Calculated properties

With DFT-r2SCAN, we obtain for tetragonal Sr2ZnGa (space group P4/mmm, no. 123) an E_f of -0.28 eV atom⁻¹.
With DFT-r2SCAN, we obtain for orthorhombic Ca2SnGeN4 (space group Pmn21, no. 31) an E_f of -0.61 eV atom⁻¹.
Calculations on C8H8O3 (space group P-1) with r²SCAN+rVV10 yield an E_f of -0.39 eV atom⁻¹.
Calculations on trigonal Mn5S6 (space group P-31c, no. 163) with DFT-r2SCAN yield an E_f of -0.98 eV atom⁻¹.
With r²SCAN+rVV10, we obtain for monoclinic Na2Ag2NpTe4 (space group C2/m, no. 12) an E_f of -0.81 eV atom⁻¹.
With DFT-r2SCAN, we obtain for orthorhombic Mg2Rh3Sb (space group Cmmm, no. 65) an E_f of -0.58 eV atom⁻¹.
With DFT-r2SCAN, we obtain for monoclinic Ca4Ga2Sn5 (space group P2/m, no. 10) an E_f of -0.56 eV atom⁻¹.
With r²SCAN+U+rVV10, we obtain for rhombohedral Na3Tl3MnBr8 (space group R-3m, no. 166) an E_f of -1.32 eV atom⁻¹.
Calculations on triclinic Cu2FeAsO6 (space group P1, no. 1) with r²SCAN+U yield an E_f of -1.17 eV atom⁻¹.
With DFT-r2SCAN, we obtain for rhombohedral Sr2Pd6AlP (space group R-3m, no. 166) an E_f of -0.77 eV atom⁻¹.
With DFT-r2SCAN, we obtain for cubic Ti4Co7Si6 (space group Im-3m, no. 229) an E_f of -0.66 eV atom⁻¹.
With DFT-r2SCAN, we obtain for monoclinic ScSnF7 (space group P21/c, no. 14) an E_f of -3.38 eV atom⁻¹.
With DFT-r2SCAN, we obtain for monoclinic NiPd6Au2 (space group C2/m, no. 12) an E_f of -0.04 eV atom⁻¹.
Calculations on monoclinic LaPdCu (space group C2/m, no. 12) with DFT-r2SCAN yield an E_f of -0.55 eV atom⁻¹.
With DFT-r2SCAN, we obtain for BaPt6Si4 (space group P1) an E_f of -0.79 eV atom⁻¹.
With DFT-r2SCAN, we obtain for cubic Cd4Al6PoO12 (space group I-43m, no. 217) an E_f of -2.53 eV atom⁻¹.